DFT results

crystal, system, method, remark, (-1/-2) transition level below the conduction band minimum of orthorhombic Hf0.5Zr0.5O2 [eV], "ε(-1/-2) − E_VBM, a-SiO2 [eV]", E_CBM(a-SiO2) − ε(-1/-2) [eV]
O_i near the o-Hf0.5Zr0.5O2(100)/a-SiO2 interface, "0.4 Å into the orthorhombic Hf0.5Zr0.5O2 from interface 1, bonded to 1 Hf + 2 O at charge +2, bonded to 1 Hf + 1 Si + 1 Zr at charge -2", DFT-HSE06, one site in one model; a metastable level; the defect moves or rebonds away from this site; this method missed its lab check, 4.01, 2.12, 5.35